Simulation summary

We ran HSE06 on MgNbRuAl (space group F4̄3m, No. 216) (remark: doubtful) and found that its hole conductivity effective mass (directional harmonic mean) is 0.531 mₑ. We ran PBEsol on Pb2CdSn3S6 (space group C2/m) (remark: doubtful: the gap is so narrow that the bands may be inverted) and found that its hole conductivity effective mass (directional harmonic mean) is 0.149 mₑ. When Li₂HgGeS₃Se (space group Cm, No. 8) is calculated with PBEsol (remark: doubtful), the hole conductivity effective mass (directional harmonic mean) is 1.149 mₑ. We ran r²SCAN+rVV10 on ordered Zn₀.₅Hg₀.₅S (space group P2₁/m, No. 11) (on the lattice of CdHgS2) and found that its hole conductivity effective mass (directional harmonic mean) is 0.372 mₑ. We ran LDA on PbMgSn2SeS3 (space group Cm) (on the lattice of PbCdSn2SeS3) and found that its hole conductivity effective mass (directional harmonic mean) is 0.177 mₑ. When Cs2TlCl3 (space group Immm) is calculated with mTASK (remark: doubtful), the hole conductivity effective mass (directional harmonic mean) is 1.866 mₑ. We ran PBEsol on NaAlSiS₄ (space group I4̄, No. 82) (remark: doubtful) and found that its hole conductivity effective mass (directional harmonic mean) is 1.658 mₑ. We ran r2SCAN on La₂FeAlO₆ (space group C2/m, No. 12) (+3% biaxial strain in the (001) plane) (remark: doubtful) and found that its hole conductivity effective mass (directional harmonic mean) is 1.821 mₑ.